## orthorhombic BaEuMgSb2 in No. 36
r²SCAN+rVV10 results
calculated band gap with SOC: 0.00 eV

## orthorhombic AtCuHO4 in No. 62
r²SCAN+U results
per-atom electron population of the occupied H(1s) states: 0.3
band center ε_1s − E_VBM of occupied H states: -6.36 eV

## LaCu3S3 in R-3
r²SCAN shifted to the HSE06 gap results
n_⊥c (λ = 589 nm): 3.13
refractive index for 589 nm light polarised parallel to the c-axis: 3.43

## Cs2HBr in R3m
r²SCAN+rVV10 results
volume: 38.4 Å³/atom

## tetragonal Ba4O12Ti3U in No. 139
r²SCAN+U results
per-atom electron population of the occupied Ti(3d) states: 2.0
band center ε_3d − E_VBM of occupied Ti states: -4.60 eV
per-atom electron population of the occupied O(2p) states: 4.9
band center ε_2p − E_VBM of occupied O states: -4.40 eV

## NaLiTeCl6 in P-31c
r²SCAN+rVV10 results
distance to the convex hull: 9 meV atom⁻¹
cohesive energy (E_coh): 2.85 eV/atom
density: 2.79 g/cm³
ΔE_f with SOC: -1.380 eV/atom

## Zn2PdF8 in C2/m
r²SCAN + SOC results
valence-band spin-splitting energy: 0.00 meV
VB spin-splitting coefficient α: 0.00 eV Å
spin-splitting energy ΔE (CB): 0.00 meV
SOC-induced spin-splitting parameter α (conduction band): 0.00 eV Å

## rhombohedral I6Na2PmTl in No. 146
r²SCAN+rVV10 results
Pm–I nearest-neighbor distance: 3.10 Å
Na–I nearest-neighbor distance: 3.14 Å
Tl–I nearest-neighbor distance: 3.38 Å

## tetragonal In3MoPt12 in No. 123
DFT (r2SCAN) results
average net Bader charge per Mo atom: 1.31 e
average net Bader charge per Pt atom: -0.39 e
average net Bader charge per In atom: 1.12 e

## tetragonal ErN2PaSe in No. 107
DFT (r2SCAN) results
volume: 18.1 Å³/atom

## monoclinic PtTe6V2 in No. 12
hybrid DFT (HSE06) results
maximum absolute site-projected moment within V spheres: 1.46 Bohr magnetons

## ScO in R-3m
DFT (r2SCAN) results
volume: 14.2 Å³/atom